Calculated properties

formula & space group & case & method & remark & result \\
\hline
orthorhombic CaTiO3 & Pnma & N on O's site, site 8d at 0.21 0.54 0.71 & r2SCAN with HSE06 band edges & further charges may be stable; By its imaginary polar vibration the perfect crystal would distort at 0 K, and these numbers are for the undistorted form & transition level above valence band (+3/-1) 1.83 eV; transition level below conduction band (+3/-1) 2.09 eV \\
Tl$_{2}$SiS$_{3}$ & P$\bar{1}$ & H interstitial & r2SCAN+rVV10 with HSE06 band edges & - & transition level above valence band (+1/-1) 1.36 eV; transition level below conduction band (+1/-1) 1.28 eV \\